Simulation summary

According to DFT-r2SCAN, grain-boundary Zn in fcc Ir, S11 (113)[1-10] symmetric tilt boundary (replacing Ir at the most open boundary site, coverage of one solute atom per 0.86 nm²) (remark: this method missed its lab check) has a solute binding energy relative to a substitutional site in bulk Ir, negative if bound of -0.14 eV.

According to DFT-r2SCAN, P segregant at the O-terminated Ir(111)/SiO2(0001) coincidence interface (SiO2 as α-quartz) (1 solute per 0.83 nm², 13:4 surface unit cell match, twist angle 13.9°, SiO2 strain -0.4% and -0.4%) (remark: not checked against measurements; an idealized interface, with no sites tried inside the SiO2; the partner has distorted) has a lowest segregation energy, referenced to a substitutional site in bulk Ir (negative values favour segregation) of -3.92 eV.

According to RPBE, O at the Ir(111)/TaN(0001) coincidence interface with N-terminated WC-type TaN (1 solute per 1.02 nm², 16:13 surface unit cell match, twist angle 13.9°, TaN strain 2.7% and 2.7%) (remark: not checked against measurements; an idealized interface, with no sites tried inside the TaN) has a lowest segregation energy, referenced to a substitutional site in bulk Ir (negative values favour segregation) of -2.07 eV.

At the DFT-r2SCAN level, aluminum at the coincidence interface joining Ir(111) to bcc Ta(110) (substituting on the most open Ir site, one solute atom per 0.77 nm², matched at 6:5 surface cells, rotated by 19.5°, Ta strained by 0.8% and -1.3%) (remark: not checked against measurements; an idealized interface, with no sites tried inside the Ta) shows a solute binding energy relative to a substitutional site in bulk Ir, negative if bound of 0.80 eV.

According to DFT-r2SCAN, Si at the coincidence interface of Ir(111) with Si-terminated 3C-SiC(111) (1 solute per 0.77 nm², 4:3 surface unit cell match, twist angle 30°, SiC strain 1.9% and 1.9%) (remark: not checked against measurements; an idealized interface, with no sites tried inside the SiC) has a lowest segregation energy, referenced to a substitutional site in bulk Ir (negative values favour segregation) of -0.68 eV.

At the DFT-r2SCAN level, phosphorus at the coincidence-lattice interface of iridium (111) with the titanium-terminated (111) face of TiN (solute occupying the most open Ir site, one per 1.02 nm², surface cells matched 16:13, rotated by 13.9°, TiN strained 0.8% and 0.8%) (remark: not checked against measurements; an idealized interface, with no sites tried inside the TiN) shows a solute binding energy relative to a substitutional site in bulk Ir, negative if bound of -0.39 eV.